DFT results

1. ordered In0.75Ga0.25Se (Pm, monoclinic): HSE06+D3(BJ) (remark: doubtful: it includes the strain energy of another functional's geometry) energy of mixing from InSe and GaSe in the R3m structure 13.58 meV/atom
2. ordered In0.25Ga0.75Se (Pm, monoclinic): DFT (LDA) (remark: doubtful: it includes the strain energy of another functional's geometry) energy of mixing from InSe and GaSe in the R3m structure 12.20 meV/atom
3. ordered In0.5Ga0.5Se (Pm, monoclinic): HSE06+D3(BJ) (remark: doubtful: it includes the strain energy of another functional's geometry) energy of mixing from InSe and GaSe in the R3m structure 13.08 meV/atom